formula; symmetry; system; method; remark; result
Y3CuAl3Si2; P31m; substitutional Ga impurity at the Al site, 1 out of 9; r2SCAN+SOC; -; average DOS within approximately ±0.4 eV of the Fermi level 0.385 states/eV per atom
AuSb2F12; P-1; neutral Cu at an interstitial site, supercell of 30 atoms; HSE06+D3(BJ); -; "average DOS within approximately ±0.4 eV of the Fermi level 0.047 states/eV per atom; spin polarization P close to the Fermi level -43.28 %; total magnetic moment per cell 1 Bohr magnetons; highest spin magnetic moment among all atomic sites 0.733 Bohr magnetons"
AlB2-type ZrB2; P6/mmm; Cu substituting for Zr, 12.5% Cu; vdW-DF2; -; average DOS within approximately ±0.4 eV of the Fermi level 0.168 states/eV per atom
NbIr2Cu; I4/mmm; -; HISS; -; average DOS within approximately ±0.4 eV of the Fermi level 0.323 states/eV per atom
Ta3Te4 (0001) surface; P6_3/m; 8.9-Å-thick slab; PBEsol; -; γ_surf 1.01 J/m^2
KTlCl2; R3m; -; BLYP; doubtful; average electron effective mass 0.47 m_e
ordered SnS0.75Se0.5Te0.75; Cm; substitutional Fe impurity at the Sn site (next to 3 S, 2 Se and 1 Te), 1 out of 8; PBEsol; -; "average DOS within approximately ±0.4 eV of the Fermi level 0.389 states/eV per atom; spin polarization P close to the Fermi level -9.14 %; total magnetic moment per cell 0.599 Bohr magnetons; highest spin magnetic moment among all atomic sites 0.611 Bohr magnetons"
CoPt2Ni; Pmm2; (110) surface, 8.6 Å film; HSE06; doubtful: it includes the strain energy of another functional's geometry; γ_surf 1.43 J/m^2
MnFe9Pt2; P4/mmm; -; PBEsol; doubtful; "a-axis length 3.577 angstrom; c-axis lattice parameter 10.83 angstrom"
MnGeS4; C2/m; -; rVV10; -; lowest optical-branch frequency at the BZ center (negative for an imaginary mode) 104.1 cm⁻¹
Cs2SnBrCl3I2; Fmm2; -; HSE06; doubtful; hole effective mass (harmonic mean over directions) 1.098 m_e
Pt7PdGe3Si5; Pm; neutral Si vacancy (site 3 of 5), 32-atom cell, from the pure elements; HSE06; doubtful: it includes the strain energy of another functional's geometry; energy of formation 1.26 eV
Zr4BN2; Cmcm; substitutional O impurity at the N site, 1 out of 12; HSE06; -; energy of substitution -1.59 eV
IrRh2CoAl4 (11-20) surface; R-3m; 6.2-Å-thick slab; HSE06; doubtful: it includes the strain energy of another functional's geometry; γ_surf 1.80 J/m^2
Sc2HfP2; P4/mbm; substitutional Te impurity at the P site, 1 out of 16; r2SCAN+D3(BJ); -; energy of substitution 1.68 eV
Zr2Co2Sn (100) surface; P4/mbm; 7.1-Å-thick slab; HSEsol; doubtful: it includes the strain energy of another functional's geometry; γ_surf 2.08 J/m^2